We ran r²SCAN on an O atom (of a hydroxyl; neighbours Zn at 2.09 Å (which has 5 O), In at 2.18 Å (6 O), Zn at 2.28 Å (4 O); H at 0.972 Å; 0.97 Å from the defect) at interstitial H (charge -1; as a hydroxyl; nearest metals Zn at 2.6 Å, Zn at 2.7 Å, In at 2.7 Å, Ga at 3.1 Å and Ga at 3.3 Å) in InGaZnO4 in the amorphous phase (remark: such values missed their lab check; a learned potential made the glass; metals trap two of the electrons, and in HSE06 such forms are almost never as stable as charge +1; includes a lasting rearrangement of the glass) and found that its ¹⁷O quadrupole coupling constant (C_Q) is -6.03 MHz and its ηQ is 0.38.